DFT results

| formula | space group | system | method | calculated band gap [eV] | experiment |
|---|---|---|---|---|---|
| aluminium nitride | - | - | PBE+D3 | 4.17 | band gap 6.1 eV (direct) |
| disilicon dinitride oxide (010) surface | Cmc2<sub>1</sub>, orthorhombic | 5.5 Å film | PBE0@PBE | 4.70 | - |